Calculated properties

With RPBE on rescaled r2SCAN geometries, we obtain for a suspended (110)-oriented film, 1.17 nm in thickness, of tantalum (space group Im-3m, #229) (5 monolayers, 300 K, transport along [1-1-1]) (remark: not checked against measurements) a ballistic-limit G/W (chemical potential shift Δμ = -0.2 eV) of 22.5 G₀/nm, a ballistic-limit G/W (chemical potential shift Δμ = -0.1 eV) of 20.3 G₀/nm, a ballistic-limit G/W (chemical potential shift Δμ = +0.1 eV) of 18.9 G₀/nm and a ballistic-limit G/W (chemical potential shift Δμ = +0.2 eV) of 19.2 G₀/nm. With RPBE on rescaled r2SCAN geometries, we obtain for a suspended (100)-oriented film, 0.75 nm in thickness, of ruthenium aluminide (space group Pm-3m, #221) (5 atomic planes, Al termination on each side, ordered H adsorption on the top surface at 5.6 atoms nm⁻², [011] transport at 300 K) (remark: not checked against measurements) a ballistic conductance per unit width of 5.18 G₀/nm, a Sharvin conductance per unit cross section GSh/A of 0.532 ×10¹⁵ S/m², a ballistic conductance per unit area relative to bulk of 0.401, a (σ/τ)/(σ/τ)_bulk at equal constant τ of 0.374 and a G_bal/G_bal,clean along the same crystal direction of 1.15. With RPBE on rescaled r2SCAN geometries, we obtain for a suspended (0001)-oriented film, 2.38 nm in thickness, of osmium (space group P6_3/mmc, #194) (11 monolayers, 300 K, transport along [11-20]) (remark: not checked against measurements) a ballistic-limit G/W (chemical potential shift Δμ = -0.2 eV) of 38.3 G₀/nm, a ballistic-limit G/W (chemical potential shift Δμ = -0.1 eV) of 38.2 G₀/nm, a ballistic-limit G/W (chemical potential shift Δμ = +0.1 eV) of 38.5 G₀/nm and a ballistic-limit G/W (chemical potential shift Δμ = +0.2 eV) of 38.9 G₀/nm. With RPBE on rescaled r2SCAN geometries, we obtain for a free-standing 0.62 nm thick (111) film of Cu (space group Fm-3m) (3 atomic layers, with 9 F atoms/nm² adsorbed in an ordered layer on the top face, 300 K, current along [10-1]) (remark: not checked against measurements) a ballistic-limit G/W (chemical potential shift Δμ = -0.2 eV) of 5.93 G₀/nm, a ballistic-limit G/W (chemical potential shift Δμ = -0.1 eV) of 6.03 G₀/nm, a ballistic-limit G/W (chemical potential shift Δμ = +0.1 eV) of 6.02 G₀/nm and a ballistic-limit G/W (chemical potential shift Δμ = +0.2 eV) of 6.22 G₀/nm. Calculations on a free-standing 0.77 nm thick (100) film of NiSi (space group Pnma) (12 atomic layers, both faces Si-terminated and cut 0.87 Å above the next Ni layer, with 5.4 H atoms/nm² adsorbed in an ordered layer on the top face, 300 K, current along [001]) with RPBE on rescaled r2SCAN geometries (remark: not checked against measurements) yield a ballistic conductance per unit width of 4.50 G₀/nm, a Sharvin conductance per unit cross section GSh/A of 0.447 ×10¹⁵ S/m², a ballistic conductance per unit area relative to bulk of 0.913, a (σ/τ)/(σ/τ)_bulk at equal constant τ of 0.339 and a G_bal/G_bal,clean along the same crystal direction of 1.17. With r2SCAN, we obtain for a suspended (111)-oriented film, 2.97 nm in thickness, of niobium (space group Im-3m, #229) (31 monolayers, 300 K, transport along [10-1]) (remark: not checked against measurements; a slightly lower magnetic state may exist) a ballistic conductance per unit width of 28.0 G₀/nm, a Sharvin conductance per unit cross section GSh/A of 0.730 ×10¹⁵ S/m², a ballistic conductance per unit area relative to bulk of 0.395 and a (σ/τ)/(σ/τ)_bulk at equal constant τ of 0.177. With r2SCAN, we obtain for a suspended (111)-oriented film, 0.66 nm in thickness, of rhodium (space group Fm-3m, #225) (3 atomic planes, ordered array of 8 F adatoms per nm² on the upper surface, at 300 K, current flow in the [10-1] direction) (remark: not checked against measurements) a ballistic conductance per unit width of 13.4 G₀/nm, a Sharvin conductance per unit cross section GSh/A of 1.58 ×10¹⁵ S/m², a ballistic conductance per unit area relative to bulk of 0.681, a (σ/τ)/(σ/τ)_bulk at equal constant τ of 0.474 and a G_bal/G_bal,clean along the same crystal direction of 0.758. With PBEsol on rescaled r2SCAN geometries, we obtain for a suspended (110)-oriented film, 3.01 nm in thickness, of cobalt disilicide (space group Fm-3m, #225) (16 monolayers, 300 K, transport along [001]) (remark: not checked against measurements) a ballistic-limit G/W (chemical potential shift Δμ = -0.2 eV) of 21.1 G₀/nm, a ballistic-limit G/W (chemical potential shift Δμ = -0.1 eV) of 21.7 G₀/nm, a ballistic-limit G/W (chemical potential shift Δμ = +0.1 eV) of 21.6 G₀/nm and a ballistic-limit G/W (chemical potential shift Δμ = +0.2 eV) of 21.2 G₀/nm.